DFT results

According to GGA-PBEsol, tetragonal ruthenium zinc silicide (Ru3ZnSi2) (space group P4/mmm, #123) (P = 12 GPa) has a mean density of states in a window of roughly ±0.2 eV centred on E_F of 0.602 states/eV per atom.
At the rMS-RPBEl level, orthorhombic ZrNb2Ti3Ge2Si (space group Amm2, #38) ((010) plane strained biaxially by +2.4%) shows a mean density of states in a window of roughly ±0.2 eV centred on E_F of 0.334 states/eV per atom.
According to SCAN+rVV10, tetragonal La-Mg-Lu compound La3Mg4Lu (space group P4/mmm, #123) has a mean density of states in a window of roughly ±0.2 eV centred on E_F of 1.036 states/eV per atom.
At the GGA-PBEsol level, monoclinic calcium nickel nitride (Ca2NiN2) (space group C2/m, #12) (+0.5% [010] uniaxial strain) shows a mean density of states in a window of roughly ±0.2 eV centred on E_F of 0.399 states/eV per atom, a total energy per atom referenced to zero strain of 0.203 meV/atom and an applied uniaxial stress (σ > 0 for tension) of 0.919 GPa.
According to r²SCAN, monoclinic Fe-Pd-Ni compound FePdNi (space group C2/m, #12) has a mean density of states in a window of roughly ±0.2 eV centred on E_F of 0.601 states/eV per atom, a spin polarization near E_F of -57.44 %, a Hill shear modulus of 59.63 GPa, a VRH Young's modulus of 161.7 GPa, a largest atomic spin magnetic moment of 3.243 μ_B and a ν (Hill average) of 0.356.
According to GGA-PBEsol, β-tantalum heminitride ((0001) plane strained biaxially by +1.5%) has a mean density of states in a window of roughly ±0.2 eV centred on E_F of 0.358 states/eV per atom, a total energy per atom referenced to zero strain of 8.688 meV/atom and an average in-plane normal stress (+ tensile, − compressive) of 7.320 GPa.
At the TPSS level, orthorhombic Ba-Ag-Pd compound BaAg2Pd (space group Cmcm, #63) ((100) plane strained biaxially by +1.6%) shows a mean density of states in a window of roughly ±0.2 eV centred on E_F of 0.376 states/eV per atom.
At the r²SCAN level, tetragonal Rh-Co-Ag-Cu compound RhCo3Ag3Cu (space group P-4m2, #115) (remark: doubtful: it relaxed to a cell whose proportions differ from the given one's by over 8%) shows a mean density of states in a window of roughly ±0.2 eV centred on E_F of 0.663 states/eV per atom, a spin polarization near E_F of -58.32 % and a largest atomic spin magnetic moment of 2.103 μ_B.
At the WC level, tetragonal magnesium copper tungsten nitride (MgCu2WN4) (space group I-42m, #121) shows a mean density of states in a window of roughly ±0.2 eV centred on E_F of 0.714 states/eV per atom.
According to r2SCAN+D3(BJ), trigonal TaSn2SSe5 (space group P3m1, #156) (under biaxial strain of -2.25% in the (0001) plane, other dimensions fixed) has a mean density of states in a window of roughly ±0.2 eV centred on E_F of 0.242 states/eV per atom, a total energy per atom referenced to zero strain of 13.18 meV/atom and an average in-plane normal stress (+ tensile, − compressive) of -4.024 GPa.
At the MS-B86bl level, NbPt (space group P4/nmm) (on the lattice of NbCu) shows a mean density of states in a window of roughly ±0.2 eV centred on E_F of 0.611 states/eV per atom.
At the SCAN level, tetragonal Mg-Pd-Pt compound MgPd4Pt4 (space group I4/mmm, #139) shows a mean density of states in a window of roughly ±0.2 eV centred on E_F of 1.074 states/eV per atom.